According to PBEsol, Ag_3/1T-SnS2 (monolayer) (prior to any reaction with the substrate) (remark: the same calculation in r2SCAN+rVV10 missed its lab check) has a heaped or upright form energy, taken relative to the flat-lying form of -0.49 eV.